DFT results

The (100) surface of FeB4 (P42/nmc) (no spin) was studied in DFT (r2SCAN), where its surface energy equals 1.86 J/m2.
the scandium nickel germanide ScNi2Ge (Fm-3m, No. 225) was studied in DFT (r2SCAN), where its formation energy equals -0.54 eV/atom.
Hf3Ti2SnB8 (P3m1) was studied in DFT-PBEsol, where its shear modulus equals 187 GPa and its Young's modulus equals 436 GPa.
Within DFT (r2SCAN), the dysprosium iron telluride Dy2Fe2Te (P6_3/mmc, No. 194) is found to have a formation energy of -0.54 eV/atom.